According to r²SCAN+rVV10, amorphous Sn-Mg-Si-O (cation ratio Sn:Mg:Si = 59:21:20) (remark: a learned potential made the glass) has a mass density of 5.22 g/cm^3.
According to r²SCAN+rVV10, amorphous Si-Al-Te-O (cation ratio Si:Al:Te = 27:21:52) (remark: a learned potential made the glass) has a mean Z*_Al of 2.97 e, a mean Z*_O of -1.87 e, a mean Z*_Si of 3.52 e and a mean Z*_Te of 3.84 e.
According to r²SCAN+rVV10, amorphous Nb-Ti-O (cation ratio Nb:Ti = 57:43) (remark: a learned potential made the glass; this method failed its lab check; its conductivities tend to be low) has an Allen–Feldman thermal conductivity κAF at T = 600 K of 1.06 W m⁻¹ K⁻¹.
At the r²SCAN+rVV10 level, amorphous Ca-doped SiO2 (15 cation % Ca) (remark: a learned potential made the glass; this method failed its lab check; its conductivities tend to be low) shows an Allen-Feldman thermal conductivity at 300 K of 0.890 W m⁻¹ K⁻¹ and a thermal diffusivity α at 300 K of 0.510 mm²/s.
According to DFT-HSE06, In on the Al site in amorphous Al2O3 (remark: this method failed its lab check; a learned potential made the glass) has a σ[ε(0/-1)] over sites, level referenced to the VBM of 0.26 eV, a σ[ε(-1/-2)] over sites, level referenced to the VBM of 0.51 eV and a σ[ε(0/-2)] over sites, level referenced to the VBM of 0.32 eV.
At the DFT-r2SCAN level, Cl on the O site in amorphous TiO2 (mean over sites) (remark: the same calculation in HSE06 failed its lab check; a learned potential made the glass) shows a (+/0) defect level above the top of the valence band of 2.93 eV, a (0/-) defect level above the top of the valence band of 2.84 eV and a (+/-) defect level above the top of the valence band of 2.88 eV.
According to r²SCAN+rVV10, amorphous Hf/Ta-doped Al2O3 (16 cation % Hf and 6 cation % Ta) (remark: a learned potential made the glass) has a vibrational specific heat (harmonic, T = 500 K) of 0.644 J/(g K) and a vibrational specific heat (harmonic, T = 600 K) of 0.676 J/(g K).
According to r²SCAN+rVV10, amorphous Hf68Ba19Al13 oxynitride with 31% N (remark: a learned potential made the glass) has a mean Z*_Al of 2.76 e, a mean Z*_Ba of 2.86 e, a mean Z*_Hf of 4.48 e, a mean Z*_N of -2.97 e and a mean Z*_O of -2.44 e.
At the DFT-HSE06 level, a Pt interstitial defect in amorphous La2Si2O7 (remark: this method missed its lab check; a learned potential made the glass; only 2 of 6 sites gave a value) shows a site-to-site standard deviation of the vertical transition level (+3 → +4) relative to the valence band maximum of 0.12 eV.
At the r²SCAN+rVV10 level, amorphous Al-Nb-Ti-O (cation ratio Al:Nb:Ti = 50:35:15) (remark: a learned potential made the glass) shows a 300 K min. thermal conductivity (Cahill-Pohl) of 1.1 W m⁻¹ K⁻¹, a high-temperature limit of the Cahill-Pohl minimum thermal conductivity of 1.4 W m⁻¹ K⁻¹, a longitudinal wave velocity of 6.14 km/s and a transverse elastic wave velocity of 3.34 km/s.
According to r²SCAN with HSE06's shift, amorphous ITZO (Sn:Zn:In = 35:35:30) (remark: a learned potential made the glass) has an index of refraction (n) for 633 nm light of 2.090.
According to DFT-HSE06, a Cu interstitial defect in amorphous Al2MgO4 (mean over sites) (remark: this method failed its lab check; a learned potential made the glass) has a (+/-) defect level above the top of the valence band of 4.34 eV and a (+/-) defect level below the bottom of the conduction band of 0.84 eV.